{"compound": "MoAs2", "space_group": "C2/m", "system": "started as C2", "method": "vdW-DF-C09", "N(E) within ~0.2 eV of EF [states/eV per atom]": 0.369}
{"compound": "Nb2WTaC4", "space_group": "Pmm2", "method": "LAK", "N(E) within ~0.2 eV of EF [states/eV per atom]": 0.599}